Within optPBE-vdW, the (11-20) surface of GeIn2STe2 (P3m1) (8.3 Å thick film) (remark: doubtful: it includes the strain energy of another functional's geometry) is found to have a surface energy γ of 0.20 J/m2.

The (0001) surface of beryllium monoxide (BeO) (P6_3/m) (6.9 Å thick film) was studied in Tersoff (force field), where its surface energy γ equals 0.62 J/m2.

The Ga_Ge defect (site 1 of 3) in Fe6Ge6Mn (P6/mmm) (with 16.7% gallium) was studied in v2-sregTM, where its electronic DOS in a window of about ±0.4 eV centered on the Fermi energy equals 0.587 states/eV per atom, its degree of spin polarisation around EF equals -25.16 %, its M_tot per cell equals 14.57 Bohr magnetons and its maximum atom-resolved spin moment equals 3.672 Bohr magnetons.

The (001) surface of LaVO4 (I41/a) (5.9 Å film) was studied in DFT (LDA), where its calculated minimum vertical band gap equals 3.300 eV.

Within DFT (r2SCAN), the (100) surface of Ge2Ni2Yb (I4/mmm) (4.0 Å thick film) is found to have a ⟨dNN⟩ of 2.386 angstrom, a separation of the film's two opposite outermost atomic planes of 2.600 angstrom and a shortest interatomic contact of 2.303 angstrom.

The N_O defect in nickel titanium trioxide (NiTiO3) (R3c) (substitution level 1/24) was studied in r2SCAN+rVV10 (remark: not the ground state), where its M_tot per cell equals 15 Bohr magnetons and its maximum atom-resolved spin moment equals 1.650 Bohr magnetons.

The neutral V_Se defect (site 5 of 7) in ordered Cd0.5Zn0.5Se0.875Te0.125 (P3m1) (48-atom supercell) was studied in DFT (r2SCAN), where its avg. 1NN radial relaxation around the defect (+ outward, − inward) equals -0.203 angstrom and its max. displacement of host atoms equals 1.188 angstrom.

The S_Se defect in CsHg2InSe4 (I222) (substitution level 1/16) was studied in vdW-DF3-opt2 (remark: doubtful: it includes the strain energy of another functional's geometry), where its ΔE_sub equals -0.20 eV.

Within PET-OMat-S (machine-learned potential), the (100) surface of InMgPt (I4mm) (13.9 Å thick film) is found to have a surface energy γ of 1.07 J/m2.

Within PBEsol+DMFT, the neutral N_C defect in C6Mn2N6Ru (P-31m) (30-atom supercell) is found to have a largest screened d-shell local moment in the paramagnetic phase of 4.793 Bohr magnetons and a highest instantaneous on-site magnetic moment of the d electrons of 4.815 Bohr magnetons.

The (10-10) surface of HfInIr (P-62m) (15.5 Å thick film) was studied in DFT (r2SCAN), where its electronic DOS in a window of about ±0.2 eV centered on the Fermi energy equals 0.436 states/eV per atom.

Within hybrid DFT (HSE06), the neutral V_Nb defect (site 5 of 5) in Al3MoNb12 (Pmmm) (32-atom supercell) is found to have an electronic DOS in a window of about ±0.4 eV centered on the Fermi energy of 0.746 states/eV per atom.

Within hybrid DFT (HSE06), the Ta_Zr defect in HgZr (P4/mmm) (substitution level 1/16) is found to have an electronic DOS in a window of about ±0.4 eV centered on the Fermi energy of 0.744 states/eV per atom.

Within HISS, the Zn_Pt defect in AgGaPdPt (P4mm) (with 25% zinc) is found to have an electronic DOS in a window of about ±0.4 eV centered on the Fermi energy of 0.256 states/eV per atom.

The Li_Cu defect in CuAu-ordered copper indium disulfide (P-4m2) (substitution level 1/8) was studied in SOGGA (remark: doubtful: it includes the strain energy of another functional's geometry), where its ΔE_sub equals -1.67 eV.

CoFe4Pt3 (I4/mmm) was studied in HISS (remark: doubtful: the cells may be in different spin or electronic states, so their differences needn't come from the stated change), where its electronic DOS in a window of about ±0.2 eV centered on the Fermi energy equals 0.312 states/eV per atom, its degree of spin polarisation around EF equals -36.51 % and its maximum atom-resolved spin moment equals 3.432 Bohr magnetons.

Within DFT-PBEsol, Hf substituting for Lu in LuAuAl (P31m) (1 in 9) is found to have a ΔE_sub of 0.67 eV.

Co2PdNi (P3m1) was studied in DFT (LDA) (remark: doubtful: it includes the strain energy of another functional's geometry), where its E_form equals 0.12 eV per atom.

The neutral v_W defect in Al2C2V3W (P3m1) (32-site supercell, all Δμ = 0 relative to the elemental phases) was studied in hybrid DFT (HSE06) (remark: doubtful: it includes the strain energy of another functional's geometry), where its formation energy E_f equals 1.89 eV.

The (010) surface of Ca5MnP4 (Cm) (6.1 Å film) was studied in HSE12s (remark: not the ground state), where its maximum atom-resolved spin moment equals 4.361 Bohr magnetons.

The (010) surface of Ag2CdSiS3Te (Cm) (11.8 Å film) was studied in PET-OMat-S (machine-learned potential), where its surface energy γ equals 0.25 J/m2.

Within DFT (LDA), the neutral Sn_Pd defect in Pd2SnSr5 (Fmmm) (32-atom supercell) is found to have an electronic DOS in a window of about ±0.4 eV centered on the Fermi energy of 0.569 states/eV per atom.

The Mo_Cr defect in CrO8Rb3 (I-42m) (substitution level 1/4) was studied in DFT-PBEsol, where its ΔE_sub equals -0.05 eV.

The (001) surface of Ir8Pd (I4/mmm) (7.7 Å thick film) was studied in BEEF-vdW, where its electronic DOS in a window of about ±0.2 eV centered on the Fermi energy equals 1.409 states/eV per atom.

Bi4GeS7 (Cm) was studied in rVV10, where its calculated largest spacing between adjacent energy levels near the Fermi level equals 0.765 eV and its calculated gap between the highest occupied and lowest unoccupied levels equals 0.765 eV.

Within hybrid DFT (HSE06), CuHfInNi (P-3m1) is found to have an electronic DOS in a window of about ±0.4 eV centered on the Fermi energy of 0.395 states/eV per atom.

Within PET-OMat-S (machine-learned potential), the (010) surface of BiK3O4 (P-1) (12.3 Å thick film) is found to have a surface energy γ of 0.45 J/m2.

The P_O defect (next to 2 Ca and 4 Sr) in ordered Sr0.75Ca0.25O (Cmmm) (substitution level 1/16) was studied in DFT-PBEsol, where its ΔE_sub equals 6.36 eV.

Within PET-OMat-S (machine-learned potential), Ge5SnV3 (C2) is found to have an E_form of -0.07 eV per atom.

The Sn_Ti defect in InOSc2Ti (P4/mmm) (substitution level 1/6) was studied in DFT-PBEsol, where its ΔE_sub equals 1.31 eV.

Bi substituting for Si (site 5 of 7) in Si11C (Pmm2) (1 in 44) was studied in r2SCAN+SOC (remark: doubtful: it includes the strain energy of another functional's geometry), where its ΔE_sub equals 1.77 eV.

Within DFT (r2SCAN), the neutral In_Ni defect (site 2 of 2) in InNi6Sb (P-6m2) (24-atom supercell) is found to have an electronic DOS in a window of about ±0.4 eV centered on the Fermi energy of 0.700 states/eV per atom.